First-principles data

crystal  case  theory  remark  result
Cd-doped wurtzite ZnO with Cd on 8.33% of cation sites  zero stress, single Zn$_{44}$Cd$_{4}$O$_{48}$ SQS, monodomain state  DFT-LDA  the same calculation in r2SCAN+rVV10 missed its lab check  piezoelectric tensor component d$_{33}$ 13.2 pm/V; piezoelectric tensor component d$_{31}$ -6.6 pm/V; piezoelectric tensor component d$_{15}$ -15.4 pm/V; film piezoelectric modulus d33,f under substrate clamping, along c 6.02 pm/V
Yb-doped wurtzite AlN with Yb on 16.7% of cation sites  zero stress, single Al$_{40}$Yb$_{8}$N$_{48}$ SQS, monodomain state  DFT (PBEsol)  the same calculation in r2SCAN+rVV10 missed its lab check  piezoelectric tensor component d$_{33}$ 11.7 pm/V; piezoelectric tensor component d$_{31}$ -4.8 pm/V; piezoelectric tensor component d$_{15}$ -3.7 pm/V; film piezoelectric modulus d33,f under substrate clamping, along c 7.33 pm/V
polar Pca2₁ phase of HfO$_{2}$ with 6.25 cat.% Y and compensating vacancies on 1.56% of O sites  zero stress, single Hf$_{30}$Y$_{2}$O$_{63}$ SQS, single domain, axis 1 ∥ long axis, axis 3 ∥ P (fluorite reference)  r²SCAN+rVV10  not checked against measurements  piezoelectric tensor component d$_{33}$ -2.2 pm/V; piezoelectric tensor component d$_{31}$ -2.0 pm/V; piezoelectric tensor component d$_{32}$ -2.0 pm/V; piezoelectric tensor component d$_{15}$ -2.2 pm/V; piezoelectric tensor component d$_{24}$ 6.6 pm/V; film piezoelectric modulus d33,f under substrate clamping, along c -3.44 pm/V
polar orthorhombic (Pca21) Hf$_{0.5}$Zr$_{0.5}$O$_{2}$ with Ce on 18.8% of the cation sites  zero stress, single Hf$_{13}$Zr$_{13}$Ce$_{6}$O$_{64}$ SQS, single domain, axis 1 ∥ long axis, axis 3 ∥ P (fluorite reference)  r²SCAN+rVV10  not checked against measurements  piezoelectric tensor component d$_{33}$ -2.8 pm/V; piezoelectric tensor component d$_{31}$ -1.2 pm/V; piezoelectric tensor component d$_{32}$ -2.4 pm/V; piezoelectric tensor component d$_{15}$ -1.4 pm/V; piezoelectric tensor component d$_{24}$ 8.7 pm/V; film piezoelectric modulus d33,f under substrate clamping, along c -4.09 pm/V
wurtzite-type GaN with magnesium substituted on 16.7% and zirconium on 16.7% of the cation sites  zero stress, single Ga$_{32}$Mg$_{8}$Zr$_{8}$N$_{48}$ SQS, monodomain state  DFT (PBEsol)  the same calculation in r2SCAN+rVV10 missed its lab check  piezoelectric tensor component d$_{33}$ 12.1 pm/V; piezoelectric tensor component d$_{31}$ -4.6 pm/V; piezoelectric tensor component d$_{15}$ -4.0 pm/V; film piezoelectric modulus d33,f under substrate clamping, along c 7.81 pm/V
Al-doped wurtzite Ga$_{0.75}$Sc$_{0.25}$N with Al on 33.3% of cation sites  zero stress, single Ga$_{20}$Al$_{16}$Sc$_{12}$N$_{48}$ SQS, monodomain state  HSE06 hybrid DFT  the same calculation in r2SCAN+rVV10 missed its lab check  piezoelectric tensor component d$_{33}$ 10.6 pm/V; piezoelectric tensor component d$_{31}$ -4.1 pm/V; piezoelectric tensor component d$_{15}$ -2.8 pm/V; film piezoelectric modulus d33,f under substrate clamping, along c 6.83 pm/V
wurtzite AlN with Mg on 4.17% of the cation sites and Ge on 4.17% of the cation sites  stress-free, one quasi-random Al44Mg2Ge2N48 cell, single domain  DFT-LDA  the same calculation in r2SCAN+rVV10 missed its lab check  piezoelectric tensor component d$_{33}$ 6.0 pm/V; piezoelectric tensor component d$_{31}$ -2.5 pm/V; piezoelectric tensor component d$_{15}$ -3.3 pm/V; film piezoelectric modulus d33,f under substrate clamping, along c 4.45 pm/V
Er-doped wurtzite GaN with Er on 4.17% of cation sites  zero stress, single Ga$_{46}$Er$_{2}$N$_{48}$ SQS, monodomain state  HSE06 hybrid DFT  the same calculation in r2SCAN+rVV10 missed its lab check  piezoelectric tensor component d$_{33}$ 3.3 pm/V; piezoelectric tensor component d$_{31}$ -1.6 pm/V; piezoelectric tensor component d$_{15}$ -3.2 pm/V; film piezoelectric modulus d33,f under substrate clamping, along c 2.37 pm/V
wurtzite Al0.67Sc0.33N with compensating vacancies on 2.08% of the cation sites and compensating vacancies on 2.08% of the N sites  stress-free, one quasi-random Al31Sc16N47 cell, single domain  DFT (PBEsol)  -  piezoelectric tensor component d$_{33}$ 39.2 pm/V; piezoelectric tensor component d$_{31}$ -13.2 pm/V; piezoelectric tensor component d$_{15}$ -2.3 pm/V; film piezoelectric modulus d33,f under substrate clamping, along c 18.36 pm/V
wurtzite AlN with compensating vacancies on 2.08% of the cation sites and compensating vacancies on 2.08% of the N sites  stress-free, Al47N47 cell, single domain  HSE06 hybrid DFT  -  piezoelectric tensor component d$_{33}$ 6.1 pm/V; piezoelectric tensor component d$_{31}$ -2.4 pm/V; piezoelectric tensor component d$_{15}$ -2.7 pm/V; film piezoelectric modulus d33,f under substrate clamping, along c 4.59 pm/V
wurtzite-type GaN with strontium substituted on 25% and hafnium on 25% of the cation sites  zero stress, single Ga$_{24}$Sr$_{12}$Hf$_{12}$N$_{48}$ SQS, monodomain state  r²SCAN+rVV10  this method missed its lab check; uncertain, as one strain is very soft  piezoelectric tensor component d$_{33}$ 20.6 pm/V; piezoelectric tensor component d$_{31}$ -7.1 pm/V; piezoelectric tensor component d$_{15}$ -5.5 pm/V
wurtzite-type AlN with calcium substituted on 8.33% and silicon on 8.33% of the cation sites  zero stress, single Al$_{40}$Ca$_{4}$Si$_{4}$N$_{48}$ SQS, monodomain state  DFT-LDA  the same calculation in r2SCAN+rVV10 missed its lab check  piezoelectric tensor component d$_{33}$ 7.3 pm/V; piezoelectric tensor component d$_{31}$ -3.0 pm/V; piezoelectric tensor component d$_{15}$ -4.2 pm/V; film piezoelectric modulus d33,f under substrate clamping, along c 5.19 pm/V